Calculated properties

free-standing (001) slab of polar orthorhombic (Pca21) ZrO2 with 6 cation layers, [001] polar axis, 1×2 in-plane cell, 1 OH⁻ per 53 Å² cell bound to the positive side, each balanced by one H⁺ bound to the negative side | r2SCAN+rVV10 (remark: not checked against measurements; includes the effect of the field from its faces' net charge; rough, as the bare film leaves this phase) | ΔE per surface charge pair added by H2O uptake, vs. the bare slab (negative if favorable) -1.370 eV